Computed values

Crystal; Space group; Case; Functional; Remark; Result
hexagonal Ge; P6₃/mmc; extrinsic SF on (0001); DFT (r2SCAN); not checked against measurements; "fault energy -125 mJ/m²; fault energy before relaxation -120 mJ/m²"
V; Im-3m; coherent twin boundary on (112), after sliding sideways from the ideal structure, under 2% compressive biaxial strain in the plane; DFT (r2SCAN); "not checked against measurements; a lower, probably false magnetic state was set aside"; fault energy 242 mJ/m²
cubic indium phosphide InP; F-43m; antiphase boundary with (110) as its boundary plane, laterally displaced from the ideal geometry, in-plane biaxial strain ε = −2%; PBEsol on r2SCAN geometries; not checked against measurements; fault energy 409 mJ/m²
GaSb; F-43m; antiphase boundary on (110), with 2×10²⁰ free holes per cm³; LDA on r2SCAN geometries; not checked against measurements; fault energy 170 mJ/m²
hexagonal SiC; P6₃mc; triple Shockley fault with the (9,3) stacking sequence in Zhdanov's notation on (0001), 6H polytype, stacking in Zhdanov notation, counted towards the silicon face; DFT (r2SCAN); not checked against measurements; fault energy 5.9 mJ/m²
cubic BN; F-43m; antiphase boundary with (110) as its boundary plane, translated parallel to the fault from the ideal position, 10×10²⁰ valence-band holes per cm³; PBEsol on r2SCAN geometries; not checked against measurements; fault energy 5448 mJ/m²
Zn; P63/mmc; I2 stacking fault on (0001); LDA on r2SCAN geometries; not checked against measurements; fault energy 142 mJ/m²
cubic gallium phosphide GaP; F-43m; ISF lying in the (111) plane, free-electron density of 2×10²⁰ /cm³; HSE06 on r2SCAN geometries; not checked against measurements; fault energy 38.5 mJ/m²
hexagonal zinc oxide ZnO; P6₃mc; intrinsic I2 fault on the (0001) plane, 3% out-of-plane compression, with work against the resulting constant stress counted in the energy; PBEsol on r2SCAN geometries; not checked against measurements; fault energy 69.7 mJ/m²
cubic cadmium telluride CdTe; F-43m; ISF lying in the (111) plane, free-electron density of 10×10²⁰ /cm³; DFT (r2SCAN); not checked against measurements; fault energy 19.4 mJ/m²
hexagonal beryllium oxide BeO; P6₃mc; intrinsic I2 fault on the (0001) plane, stretched by 3% perpendicular to the plane, with the work term for that constant stress included; DFT (r2SCAN); not checked against measurements; fault energy 63.3 mJ/m²
tetragonal Ti-Al compound TiAl; P4/mmm; coherent (111) twin boundary, 2% biaxial tensile strain in the plane; LDA on r2SCAN geometries; not checked against measurements; fault energy 54.4 mJ/m²
cubic Rh; Fm-3m; ISF lying in the (111) plane, stretched by 3% perpendicular to the plane, with the work term for that constant stress included; PBEsol on r2SCAN geometries; not checked against measurements; fault energy 209 mJ/m²
cubic indium arsenide InAs; F-43m; ISF lying in the (111) plane, short repeat cell; PBEsol on r2SCAN geometries; the same calculation in r2SCAN missed its lab check on alloys; fault energy 30.9 mJ/m²
cubic zinc telluride ZnTe; F-43m; coherent (111) twin boundary, rotation twin, n = 10×10²⁰ cm⁻³; LDA on r2SCAN geometries; not checked against measurements; fault energy 6.0 mJ/m²
cubic aluminum arsenide AlAs; F-43m; antiphase boundary with (110) as its boundary plane, translated parallel to the fault from the ideal position, compressed 3% perpendicular to it at constant stress, mechanical work included; LDA on r2SCAN geometries; not checked against measurements; fault energy 927 mJ/m²
I2 stacking fault on (0001) in a random wurtzite Ga0.833Al0.167N alloy; -; unsegregated; HSE06 on r2SCAN geometries; the same calculation in r2SCAN missed its lab check; fault energy 81.4 mJ/m²
cubic Pd; Fm-3m; coherent (111) twin boundary, stretched by 3% perpendicular to the plane, with the work term for that constant stress included; LDA on r2SCAN geometries; not checked against measurements; fault energy 71.0 mJ/m²
cubic Al-Sc compound Al₃Sc; Pm-3m; antiphase boundary with (111) as its boundary plane, rigid-body shift (1/2)[1-10]; LDA on r2SCAN geometries; the same calculation in r2SCAN missed its lab check; fault energy 609 mJ/m²
the intrinsic stacking fault on (111) in a random diamond-cubic Si0.5Ge0.5 alloy; -; without segregation; DFT (r2SCAN); this method missed its lab check; fault energy 62.4 mJ/m²
Ta; Im-3m; coherent twin boundary on (112), after sliding sideways from the ideal structure, under 2% tensile biaxial strain in the plane; DFT (r2SCAN); not checked against measurements; fault energy 248 mJ/m²
hexagonal gallium nitride GaN; P6₃mc; I3 (T2) fault on the (0001) plane; HSE06 on r2SCAN geometries; not checked against measurements; fault energy 68.7 mJ/m²
cubic zinc sulfide ZnS; F-43m; coherent (111) twin boundary, rotation twin, p = 2×10²⁰ cm⁻³; PBEsol on r2SCAN geometries; not checked against measurements; fault energy 6.1 mJ/m²
cubic Cu-Au compound Cu₃Au; Pm-3m; (111) superlattice extrinsic stacking fault, formed by 1/3[-1-12] slip on both of two consecutive planes; DFT (r2SCAN); this method missed its lab check; fault energy 38.2 mJ/m²
cubic indium antimonide InSb; F-43m; ISF lying in the (111) plane, ε∥ = −2% (biaxial, in-plane, tension positive); PBEsol on r2SCAN geometries; not checked against measurements; fault energy 28.4 mJ/m²
cubic BAs; F-43m; antiphase boundary with (110) as its boundary plane, translated parallel to the fault from the ideal position, 2×10²⁰ valence-band holes per cm³; HSE06 on r2SCAN geometries; "not checked against measurements; the cell has little or no gap"; fault energy 329 mJ/m²
hexagonal cadmium sulfide CdS; P6₃mc; I1-type BSF on (0001), 2% biaxial tensile strain in the plane; HSE06 on r2SCAN geometries; not checked against measurements; fault energy 9.0 mJ/m²
C; Fd-3m; intrinsic stacking fault on (111), with 10×10²⁰ free holes per cm³; HSE06 on r2SCAN geometries; not checked against measurements; fault energy 304 mJ/m²
cubic zinc selenide ZnSe; F-43m; ISF lying in the (111) plane, p = 2×10²⁰ cm⁻³; PBEsol on r2SCAN geometries; not checked against measurements; fault energy 19.6 mJ/m²
hexagonal Ti; P6₃/mmc; intrinsic I2 fault on the (0001) plane, stretched by 3% perpendicular to the plane, with the work term for that constant stress included; LDA on r2SCAN geometries; not checked against measurements; fault energy 308 mJ/m²
cubic Cu-Pt compound Cu₃Pt; Pm-3m; complex stacking fault (combined antiphase boundary and intrinsic stacking fault) on (111), rigid-body shift (1/6)[11-2]; DFT (r2SCAN); this method missed its lab check; fault energy 137 mJ/m²
hexagonal indium nitride InN; P6₃mc; I1-type BSF on (0001), p = 2×10²⁰ cm⁻³; PBEsol on r2SCAN geometries; not checked against measurements; fault energy 33.9 mJ/m²